{"compound": "Cu2 cluster adsorbed on the bare theta-TaN(0001) surface with Ta termination", "system": "lowest form found, unreacted with the surface", "method": "DFT-PBEsol", "remark": "the same calculation in r2SCAN+rVV10 missed its lab check", "binding energy per atom against isolated adatoms (positive if bound) [eV]": 0.07, "energy to detach one atom as an isolated adatom [eV]": 0.14, "energy per atom relative to the bulk metal [eV]": -0.08, "binding energy per atom against free atoms (positive if bound) [eV]": 4.16}
{"compound": "bare Co(0001)", "system": "ordered monolayer of the phosphonic acid C11H23O3P (R-PO(OH)2 → RPO3H* + ½ H2, R = undec-10-enyl)", "method": "BEEF-vdW on rev-vdW-DF2 geometries", "remark": "this kind of calculation missed its lab check", "packing density with the lowest energy per molecule (out of 3.17, 3.81 and 4.76) [molecules/nm²]": 4.76}
{"compound": "H-terminated Si(001)-(2×1) except at the reaction site", "system": "reaction SiH2Cl* → SiH* + HCl(g) (elimination from an adsorbed fragment; the group's Cl leaves with one of its own H atoms) at the two atoms of one dimer (Ge-SiH2Cl and Ge-H), 2.36 nm² cell", "method": "r2SCAN+rVV10", "Cl-H distance at the transition state (a bond that the reaction forms) [Å]": 1.48, "Si-Cl distance at the transition state (a bond that the reaction breaks) [Å]": 2.74, "Si-H distance at the transition state (a bond that the reaction breaks) [Å]": 1.74, "lower bound on the transition state's imaginary frequency [cm-1]": 328}
{"compound": "Sn2Rh", "space_group": "#64", "system": "r2SCAN structure, axes b < c < a", "method": "DFT-PBEsol", "product ρλ of resistivity and mean free path (constant mean free path, along a) [×10⁻¹⁶ Ω m²]": 71.4, "product ρλ of resistivity and mean free path (constant mean free path, along b) [×10⁻¹⁶ Ω m²]": 16.5, "product ρλ of resistivity and mean free path (constant mean free path, along c) [×10⁻¹⁶ Ω m²]": 16.4, "product ρλ of resistivity and mean free path (constant mean free path, from the conductivity's mean over directions) [×10⁻¹⁶ Ω m²]": 22.1}
{"compound": "bare NiSi (010) substrate (Pnma axes, b < a, c)", "system": "surface Si atom (bonded to 4 Ni and Si, and to C of the adsorbate; 0.2 Å above the adsorbate-free surface's top heavy atom) beside reacted CH2F2 (split into CH2F (on Si) and F (on Si)), coverage 0.89 per nm²", "method": "r2SCAN on r2SCAN+rVV10 geometries", "remark": "the thin slab distorts; the surface is metastable, as it has a lower form; other products may be lower", "Bader charge of Si (ground state) [e]": 0.92, "Bader charge of Si (with the core hole, counting its charge) [e]": 0.00}
{"compound": "amorphous phase of In-Ga-Zn-O with 1:1:2 cation stoichiometry", "system": "90 O atoms, defect-free, quenched sample 6", "method": "LAK on r2SCAN geometries", "remark": "such values missed their lab check; a learned potential made the glass", "mean size of the quadrupole coupling C_Q of ¹⁷O (over all) [MHz]": 3.31, "mean size of the quadrupole coupling C_Q of ¹⁷O (over the 35 bonded to 3 metals) [MHz]": 4.71, "mean size of the quadrupole coupling C_Q of ¹⁷O (over the 54 bonded to 4 metals) [MHz]": 2.41}
{"compound": "amorphous phase of In-Ga-Zn-O with 2:3:1 cation stoichiometry", "system": "O atom (neighbours Ga at 1.86 Å (which has 4 O), Ga at 1.91 Å (3 O), In at 2.09 Å (6 O); 3.94 Å from the defect) at an O vacancy holding one H (charge 0; as H on metal; the missing O was bonded to 1 In, 1 Ga and 1 Zn; nearest metals In at 1.9 Å, Zn at 2.1 Å, Ga at 2.3 Å, In at 3.3 Å and In at 3.4 Å)", "method": "DFT-r2SCAN", "remark": "not checked against measurements; a learned potential made the glass; it may ionize in a larger cell; this form is never the stable one in HSE06", "isotropic ¹⁷O hyperfine coupling [MHz]": -57.6, "principal ¹⁷O hyperfine value (smallest in size) [MHz]": -48.9, "principal ¹⁷O hyperfine value (middle in size) [MHz]": -49.1, "principal ¹⁷O hyperfine value (largest in size) [MHz]": -74.8}
{"compound": "SiO2(101) (α-cristobalite, single SiOH: 4.9 nm⁻²)", "system": "C atom (in C7H11NZr; bonded to 3 H and N; one of 2 alike) of the adsorbed product of the step O-Zr(C5H5)(NMe2)2* + H → O-Zr(C5H5)(NMe2)* + HNMe2 (earlier: ZrCp(NMe2)3 binds at O-H and loses NMe2 as HNMe2), coverage 0.61 per nm²", "method": "PBEsol ΔSCF on r2SCAN+rVV10 geometries", "remark": "not checked against measurements; the product may have lower forms", "core-level C 1s binding-energy shift (relative to C bonded to 3 H and N in gaseous ZrCp(NMe2)3) [eV]": -0.47}
{"compound": "(2×1)-reconstructed Si(100) surface with each dimer atom capped by a single H", "system": "band of the skeletal bend at Si bonded to C, two O and Si (mixed with the skeletal bend at CH2 bonded to two C; the lower in wavenumber of 2 such; one mode per cell) at the reacting site after the step Si-H* + Si(nPr)(OMe)3 → Si-Si(nPr)(OMe)2* + MeOH, 1.2 nm² cell", "method": "r2SCAN+rVV10", "remark": "the product may have lower forms; less sure, as it couples to atoms that were held", "harmonic wavenumber [cm-1]": 307, "harmonic wavenumber with D in place of H [cm-1]": 279}
{"compound": "BaTiO3 perovskite (1 Ti_Ba + 1 Ba vacancy per 8 f.u.)", "system": "lowest arrangement found, stress-free, space group Pm, pseudocubic axes a ≤ b ≤ c, single domain at 0 K and fixed strain", "method": "DFT (LDA)", "remark": "the same calculation in r2SCAN+rVV10 missed its lab check; the cell is polar, so this may be a frozen ferroelectric's response", "permittivity between fields of ±1 MV/cm (along a)": 58.0, "polarization induced by 1 MV/cm (along a) [μC/cm²]": 5.05, "energy density stored at 1 MV/cm (along a) [J/cm³]": 2.33}
{"compound": "single Pd atom on bicrystalline freestanding monolayer h-BN, 21.8° tilt boundary, 5-7 ring structure with B-B bonds", "method": "rev-vdW-DF2 on r2SCAN+rVV10 geometries", "remark": "not checked against measurements", "barrier to pass through the sheet from where it lands (from above) [eV]": 3.72, "barrier to pass through the sheet from where it lands (from below) [eV]": 3.35}
{"compound": "MoSSe/MoSe2 bilayer (AbA CaC stacking, top layer ordered Se-Mo-S from the interface outward)", "system": "sites lettered from the bottom, anions in capitals, strained to a common lattice", "method": "HSE06-D3(BJ) on r2SCAN+rVV10 geometries", "remark": "not checked against measurements", "electrostatic potential step (vacuum above minus below) [mV]": -731.1}
{"compound": "amorphous Si3N4 with 4.3 NH2 and 4.3 NH per nm²", "system": "surface N atom (bonded to 2 H and Si, and to Hf of the adsorbate; 0.1 Å above the adsorbate-free surface's top heavy atom) beside intact adsorbed Hf(OMe)4, coverage 0.86 per nm²", "method": "r2SCAN on r2SCAN+rVV10 geometries", "remark": "one small patch, and a learned potential made the glass; the surface is metastable, as it has a lower form", "Bader charge of N (ground state) [e]": -1.62, "Bader charge of N (with the core hole, counting its charge) [e]": -1.42}
{"compound": "the Σ3 (110)/(114)[1-10] asymmetric tilt grain boundary in bcc Nb", "method": "PBEsol + Landauer transport", "remark": "the same calculation in r2SCAN missed its lab check", "specific resistance [fΩ m²]": 0.548, "mean electron reflection probability (incident from the (110) grain) [%]": 50.6, "mean electron reflection probability (incident from the (114) grain) [%]": 51.8, "Landauer conductance per area [×10¹⁵ S/m²]": 0.9333}
{"compound": "Sb-doped 4H-SiC (P6₃mc, 3.0×10²¹ cm⁻³, 6.25% of C sites substituted)", "system": "periodic array of neutral dopants, site beside 4 Si (hexagonal), at the undoped r2SCAN lattice, site symmetry 3m, no spin-orbit coupling", "method": "DFT-r2SCAN", "remark": "not checked against measurements; another form is close in energy, and other methods may prefer it; the valence band edge is ill-defined", "computed mean energy of the second-lowest minority-spin impurity band in the gap (above the valence band edge) [eV]": 1.05, "computed bottom of the second-lowest minority-spin impurity band in the gap (above the valence band edge) [eV]": 0.020, "computed top of the second-lowest minority-spin impurity band in the gap (above the valence band edge) [eV]": 1.85, "filling of the second-lowest minority-spin impurity band in the gap [%]": 98, "share on Sb of the second-lowest minority-spin impurity band in the gap [%]": 44, "share on Sb's neighbors of the second-lowest minority-spin impurity band in the gap [%]": 20}
{"compound": "InGaZnO4 (amorphous, low density, 5.24 g/cm³)", "system": "H atom (neighbours In at 1.80 Å (which has 4 O), In at 2.22 Å (5 O); nearest O at 2.63 and 2.67 Å) at an O vacancy holding one H (charge +1; as H on metal; the missing O was bonded to 2 In and 2 Zn; nearest metals In at 2.0 Å, Zn at 2.2 Å, In at 2.2 Å, Zn at 2.3 Å and Ga at 3.4 Å)", "method": "LAK on r2SCAN geometries", "remark": "such values missed their lab check, which had only other elements; a learned potential made the glass", "quadrupole coupling C_Q of ²H [MHz]": 0.049, "field-gradient asymmetry η": 0.27}
{"compound": "Sr2Pt2Cd", "space_group": "Immm", "system": "r2SCAN structure, axes a < b < c", "method": "PBEsol + Boltzmann transport with a constant mean free path", "remark": "the same calculation in r2SCAN missed its lab check", "apparent carrier density from the size of the mean Hall coefficient at 295 K [×10²² cm⁻³]": 11.4, "Hall mobility at 295 K per nm of mean free path [cm²/(V s)]": 0.339}
{"compound": "thermal ALD growth of Ru on Ru(0001) with Ru(C6H6)(η⁴-TMM) in the first half-cycle and O2 in the second", "system": "doses: 10 Pa for 2 s then 100 Pa for 10 s, with 5 s purges, tmm: trimethylenemethane", "method": "a mean-field microkinetic model on r2SCAN+rVV10//rev-vdW-DF2 (worse than guessing on published processes)", "remark": "this model missed its lab check; the model has no sink for the precursor's carbon, so any that stays limits growth; no growth of Ru, with solid RuO2 favoured; that may be false, as this functional puts deposition too far uphill", "net Ru growth per cycle (100 °C) [atoms/nm²]": 0.00, "net Ru growth per cycle (200 °C) [atoms/nm²]": 0.00}
{"compound": "SiHI* → SiI* + H* on Mo(321)", "method": "harmonic transition-state theory on r2SCAN+rVV10//rev-vdW-DF2", "remark": "the same calculation in rev-vdW-DF2 missed its lab check on barriers", "log10 of the forward rate constant in s⁻¹ (200 °C)": 13.0, "log10 of the forward rate constant in s⁻¹ (300 °C)": 13.1, "log10 of the forward rate constant in s⁻¹ (400 °C)": 13.1, "log10 of the backward rate constant in s⁻¹ (300 °C, per site at unit coverages)": 8.8}
{"compound": "breaking of the H–O bond of surface-bound OH, giving H* and O*, on Rh(211) predosed to 7.5 O per nm²", "system": "1.07 nm² cell", "method": "r2SCAN+rVV10//rev-vdW-DF2", "remark": "not checked against measurements; the slab's lower magnetic state isn't used", "reaction energy (each species adsorbed separately) [eV]": 0.89}
{"compound": "amorphous HfO2 with 6.7 OH per nm²", "system": "full inhibitor layer of trimethylamine (bound by NMe3 → NMe3*), 1.19 nm² cell, 1.7 molecules per nm²", "method": "HSE06-D3(BJ)//r2SCAN+rVV10", "remark": "r2SCAN+rVV10 missed its lab check on layers' densities and losses; one more molecule would fit; one patch of a glass that a learned potential made; this layer may not form", "mean reaction energy per molecule [eV]": -0.96, "reaction energy of putting back the most weakly held molecule [eV]": -0.70}
{"compound": "polar o-Hf0.5Zr0.5O2 with 6.25% of the cations replaced by Si", "system": "(001) film at -3% biaxial strain, one quasi-random Hf15Zr15Si2O64 cell, uniform polarization reversal with oxygen crossing the cation planes, through Pbcm", "method": "DFT-r2SCAN", "remark": "the same calculation in r2SCAN+rVV10 missed its lab check; real films switch at far lower fields", "intrinsic coercive field from the path's steepest slope (forward) [MV/cm]": 25.2, "intrinsic coercive field from the path's steepest slope (backward) [MV/cm]": 21.6}
{"compound": "amorphous Al2O3 with 7.2 OH groups/nm²", "system": "surface O atom (bonded to H and Al, and to Ge of the adsorbate; 0.1 Å below the adsorbate-free surface's top heavy atom) beside intact adsorbed GeCl4, coverage 0.90 per nm²", "method": "r2SCAN+rVV10", "remark": "one small patch, and a learned potential made the glass; the surface is metastable, as it has a lower form; a bond of the surface opens", "bond length O-H [Å]": 0.97, "bond length O-Al [Å]": 1.85, "bond length O-Ge (to the adsorbate) [Å]": 2.00}
{"compound": "two-atom system of uncharged Ga and Re in free space", "system": "lowest electronic state found, head-on collision, by centre-of-mass energy", "method": "scalar-relativistic LDA", "remark": "not checked against measurements; lacks spin-orbit coupling, which matters here", "distance of closest approach (at 1 eV) [Å]": 1.834, "distance of closest approach (at 3 eV) [Å]": 1.749, "distance of closest approach (at 10 eV) [Å]": 1.586, "distance of closest approach (at 30 eV) [Å]": 1.374, "distance of closest approach (at 100 eV) [Å]": 1.110}